DFT results

PET-MAD-S 1.6 (machine-learned potential) gives SrAu2SnSeS3 [P1, No. 1] an enthalpy of formation of -0.8 eV/atom.
HISS predicts that a Mo2RuCu(1 1 0) slab [P4mm, No. 99] (film thickness 6.7 Å) has a DOS within ~0.2 eV of EF of 0.606 states/eV per atom.
r2SCAN meta-GGA predicts that the (11-20) surface of ReB2-type RuB2 [P63/mmc] (8.7 Å film) has a DOS within ~0.2 eV of EF of 0.287 states/eV per atom.
r2SCAN meta-GGA predicts that Ca substituting for Ba in LiBa2RuO6 [Fm-3m] (1 in 8) has a substitution energy of 0.8 eV.
DFT (PBEsol) gives ZnW8N9 [R3m, No. 160] (near configuration) (remark: doubtful: the average over energy may be far from the value at the Fermi level itself, and can even change the other way) a DOS within ~0.4 eV of EF of 0.402 states/eV per atom.
HSEsol predicts that Bi on the Te site (BiTe) (next to 2 Cd and 2 Zn) in CdZn3Se2Te2 [Amm2, No. 38] (on 1 of 8 sublattice sites) has a calculated largest energy gap near the Fermi level of 0.357 eV, a calculated E_gap (HOMO-LUMO) of 0.357 eV, a total spin magnetic moment of the cell of 1 μ_B and a largest atomic spin magnetic moment of 0.231 μ_B.
DFT (PBEsol) gives Ti4SnN2O [P-6m2, No. 187] a DOS within ~0.4 eV of EF of 0.514 states/eV per atom.
DFT (PBEsol) predicts that La5Sn2O12 [C2/m, No. 12] has a DOS within ~0.4 eV of EF of 0.836 states/eV per atom.
HSE06 hybrid DFT gives Cs2LiMnO4 [Cmc21] a length of lattice vector a of 5.989 Å, a lattice constant b of 12.28 Å and a cell length c of 8.206 Å.
DFT (PBEsol) predicts that W8Mo [I4/mmm, No. 139] has a DOS within ~0.2 eV of EF of 0.474 states/eV per atom, a polycrystalline shear modulus in the Voigt-Reuss-Hill approximation of 152.0 GPa, a polycrystalline Young's modulus (Hill) of 393.4 GPa, an elastic tensor component C11 of 545.2 GPa, an elastic tensor component C12 of 205.0 GPa and an elastic tensor component C13 of 208.3 GPa.
DFT (PBEsol) predicts that neutral antisite Pt on the Cu sublattice (PtCu) in PtCu2Al [P4/mmm, No. 123] (32-atom cell, μi = μi(pure element)) has an E_form of -0.8 eV.
HSE12 gives a V3GaC(1 1 0) slab [Cmcm, No. 63] (film thickness 5.7 Å) (remark: doubtful: it includes the strain energy of another functional's geometry) a surface energy of 3.0 J m⁻².